Calculated properties

According to harmonic transition-state theory on RPBE//rev-vdW-DF2, the reaction Al(acac)* → Al* + acac* on Al-terminated RuAl(100) (acac: acetylacetonate) has a base-10 logarithm of the forward reaction rate constant in s⁻¹ at 200 °C of 5.4, a base-10 logarithm of the forward reaction rate constant in s⁻¹ at 300 °C of 7.0, a base-10 logarithm of the forward reaction rate constant in s⁻¹ at 400 °C of 8.1 and a log10 of the reverse rate coefficient in s⁻¹ per surface site at 300 °C, for unit coverages of the reacting species of 12.1. According to harmonic transition-state theory on r2SCAN+rVV10//rev-vdW-DF2, the surface reaction CH3C(O)NCH(ads) + O(ads) → CH3C(O)NC(ads) + OH(ads) on Rh(111) (remark: the same calculation in rev-vdW-DF2 missed its lab check on barriers; the slab's lower magnetic state isn't used) has a log10 of the forward rate constant in s⁻¹ at 200 °C, per site at unit coverages of -1.8, a log10 of the forward rate constant in s⁻¹ at 300 °C, per site at unit coverages of 1.0, a log10 of the forward rate constant in s⁻¹ at 400 °C, per site at unit coverages of 2.9 and a log10 of the reverse rate coefficient in s⁻¹ per surface site at 300 °C, for unit coverages of the reacting species of -1.0. According to harmonic transition-state theory on rev-vdW-DF2, dissociation of adsorbed BHOC(CH3)(CHC(CH3)(O)) into acac* and BH* on Co(0001) (acac: acetylacetonate) (remark: this method missed its lab check on barriers) has a base-10 logarithm of the forward reaction rate constant in s⁻¹ at 200 °C of 1.3, a base-10 logarithm of the forward reaction rate constant in s⁻¹ at 300 °C of 3.4, a base-10 logarithm of the forward reaction rate constant in s⁻¹ at 400 °C of 4.9 and a log10 of the reverse rate coefficient in s⁻¹ per surface site at 300 °C, for unit coverages of the reacting species of 7.7. According to harmonic transition-state theory on RPBE//rev-vdW-DF2, the reaction CH3CH2CH2CH2* → CH3CH2CH2CH* + H* on Al/Sc-terminated Al3Sc(111) has a base-10 logarithm of the forward reaction rate constant in s⁻¹ at 200 °C of 3.5, a base-10 logarithm of the forward reaction rate constant in s⁻¹ at 300 °C of 5.2, a base-10 logarithm of the forward reaction rate constant in s⁻¹ at 400 °C of 6.4 and a log10 of the reverse rate coefficient in s⁻¹ per surface site at 300 °C, for unit coverages of the reacting species of 2.8. At the harmonic transition-state theory on optB88-vdW//rev-vdW-DF2 level, the formation of Mo(NH)I* and I* from Mo(NH)I2* on the Mo/N-terminated β-Mo2N(001) slab (remark: the same calculation in rev-vdW-DF2 missed its lab check on barriers; the program warned about an electronic state) shows a base-10 logarithm of the forward reaction rate constant in s⁻¹ at 200 °C of 11.8, a base-10 logarithm of the forward reaction rate constant in s⁻¹ at 300 °C of 11.9, a base-10 logarithm of the forward reaction rate constant in s⁻¹ at 400 °C of 12.0 and a log10 of the reverse rate coefficient in s⁻¹ per surface site at 300 °C, for unit coverages of the reacting species of 7.6. At the harmonic transition-state theory on r2SCAN+rVV10//rev-vdW-DF2 level, the reaction AlH* → Al* + H* on Al/Ir-terminated IrAl(110) (remark: the same calculation in rev-vdW-DF2 missed its lab check on barriers; an earlier saddle may be higher; only an estimate, as no saddle converged) shows a base-10 logarithm of the forward reaction rate constant in s⁻¹ at 200 °C of 9.4, a base-10 logarithm of the forward reaction rate constant in s⁻¹ at 300 °C of 10.1, a base-10 logarithm of the forward reaction rate constant in s⁻¹ at 400 °C of 10.5 and a log10 of the reverse rate coefficient in s⁻¹ per surface site at 300 °C, for unit coverages of the reacting species of 8.8. According to harmonic transition-state theory on rev-vdW-DF2, Si(CH3)(OC(CF3)(CHC(CF3)(O)))* → SiOC(CF3)(CHC(CF3)(O))* + CH3* on Ir(111) (remark: this method missed its lab check on barriers) has a base-10 logarithm of the forward reaction rate constant in s⁻¹ at 200 °C of -0.1, a base-10 logarithm of the forward reaction rate constant in s⁻¹ at 300 °C of 2.3, a base-10 logarithm of the forward reaction rate constant in s⁻¹ at 400 °C of 4.0 and a log10 of the reverse rate coefficient in s⁻¹ per surface site at 300 °C, for unit coverages of the reacting species of 7.9. At the harmonic transition-state theory on RPBE//rev-vdW-DF2 level, Al(CH3)3Br(ads) → Al(CH3)2Br(ads) + CH3(ads) on Mo(321) (remark: the saddle is mainly another motion than the bond's breaking) shows a base-10 logarithm of the forward reaction rate constant in s⁻¹ at 200 °C of 10.3, a base-10 logarithm of the forward reaction rate constant in s⁻¹ at 300 °C of 10.7, a base-10 logarithm of the forward reaction rate constant in s⁻¹ at 400 °C of 10.9 and a log10 of the reverse rate coefficient in s⁻¹ per surface site at 300 °C, for unit coverages of the reacting species of 0.5. At the harmonic transition-state theory on rev-vdW-DF2 level, the surface reaction CH3C(O)NCH(ads) + O(ads) → CH3C(O)NC(ads) + OH(ads) on Ru(10-15) (remark: this method missed its lab check on barriers) shows a log10 of the forward rate constant in s⁻¹ at 200 °C, per site at unit coverages of -1.2, a log10 of the forward rate constant in s⁻¹ at 300 °C, per site at unit coverages of 1.3, a log10 of the forward rate constant in s⁻¹ at 400 °C, per site at unit coverages of 3.1 and a log10 of the reverse rate coefficient in s⁻¹ per surface site at 300 °C, for unit coverages of the reacting species of 0.2. At the harmonic transition-state theory on r2SCAN+rVV10//rev-vdW-DF2 level, the reaction Pt(MeCp)(CH3)* → Pt(CH3)* + (MeCp)* on Si-terminated PtSi(011) (axes b < a < c) (remark: the same calculation in rev-vdW-DF2 missed its lab check on barriers; the saddle has no imaginary mode on a rigid slab) shows a base-10 logarithm of the forward reaction rate constant in s⁻¹ at 200 °C of 11.5, a base-10 logarithm of the forward reaction rate constant in s⁻¹ at 300 °C of 11.8, a base-10 logarithm of the forward reaction rate constant in s⁻¹ at 400 °C of 12.0 and a log10 of the reverse rate coefficient in s⁻¹ per surface site at 300 °C, for unit coverages of the reacting species of 7.0. At the harmonic transition-state theory on RPBE//rev-vdW-DF2 level, the reaction AlH(CH3CH(CH3)O)* → Al(CH3CH(CH3)O)* + H* on Al-terminated Al3Ti(110) shows a base-10 logarithm of the forward reaction rate constant in s⁻¹ at 200 °C of 6.9, a base-10 logarithm of the forward reaction rate constant in s⁻¹ at 300 °C of 8.2, a base-10 logarithm of the forward reaction rate constant in s⁻¹ at 400 °C of 9.0 and a log10 of the reverse rate coefficient in s⁻¹ per surface site at 300 °C, for unit coverages of the reacting species of 11.3. At the harmonic transition-state theory on RPBE//rev-vdW-DF2 level, H–O bond scission of OH* to H* + O* over the N/Ti termination of TiN(100) shows a base-10 logarithm of the forward reaction rate constant in s⁻¹ at 200 °C of 0.8, a base-10 logarithm of the forward reaction rate constant in s⁻¹ at 300 °C of 2.7, a base-10 logarithm of the forward reaction rate constant in s⁻¹ at 400 °C of 4.1 and a log10 of the reverse rate coefficient in s⁻¹ per surface site at 300 °C, for unit coverages of the reacting species of 5.9. According to harmonic transition-state theory on r2SCAN+rVV10//rev-vdW-DF2, the surface reaction CH3NC(ads) + O(ads) → CH2NC(ads) + OH(ads) on W(110) (remark: the same calculation in rev-vdW-DF2 missed its lab check on barriers) has a log10 of the forward rate constant in s⁻¹ at 200 °C, per site at unit coverages of -7.4, a log10 of the forward rate constant in s⁻¹ at 300 °C, per site at unit coverages of -3.9, a log10 of the forward rate constant in s⁻¹ at 400 °C, per site at unit coverages of -1.5 and a log10 of the reverse rate coefficient in s⁻¹ per surface site at 300 °C, for unit coverages of the reacting species of 8.3. According to harmonic transition-state theory on rev-vdW-DF2, the reaction SiClF2* → SiF2* + Cl* on Si-terminated C54-TiSi2(111) (remark: this method missed its lab check on barriers; the saddle has no imaginary mode on a rigid slab) has a base-10 logarithm of the forward reaction rate constant in s⁻¹ at 200 °C of 9.6, a base-10 logarithm of the forward reaction rate constant in s⁻¹ at 300 °C of 10.2, a base-10 logarithm of the forward reaction rate constant in s⁻¹ at 400 °C of 10.5 and a log10 of the reverse rate coefficient in s⁻¹ per surface site at 300 °C, for unit coverages of the reacting species of 11.6. According to harmonic transition-state theory on r2SCAN+rVV10//rev-vdW-DF2, the bond-breaking step that turns adsorbed CHNH into adsorbed HCN plus hydrogen adatom on Co/Si-terminated CoSi2(110) (remark: the same calculation in rev-vdW-DF2 missed its lab check on barriers) has a base-10 logarithm of the forward reaction rate constant in s⁻¹ at 200 °C of 0.6, a base-10 logarithm of the forward reaction rate constant in s⁻¹ at 300 °C of 2.9, a base-10 logarithm of the forward reaction rate constant in s⁻¹ at 400 °C of 4.4 and a log10 of the reverse rate coefficient in s⁻¹ per surface site at 300 °C, for unit coverages of the reacting species of 4.8. At the harmonic transition-state theory on optB88-vdW//rev-vdW-DF2 level, Ta(NH3)Br2* → TaBr2* + NH3* on TaN(10-11) (ε phase, N-term.) (remark: the same calculation in rev-vdW-DF2 missed its lab check on barriers) shows a base-10 logarithm of the forward reaction rate constant in s⁻¹ at 200 °C of 6.1, a base-10 logarithm of the forward reaction rate constant in s⁻¹ at 300 °C of 7.2, a base-10 logarithm of the forward reaction rate constant in s⁻¹ at 400 °C of 7.9 and a log10 of the reverse rate coefficient in s⁻¹ per surface site at 300 °C, for unit coverages of the reacting species of 4.5.